Calculated properties

compound & space group & functional & net spin moment [μ_B/atom] \\
\hline
CoGe & Pm-3m & DFT (PBE) & 0.4 \\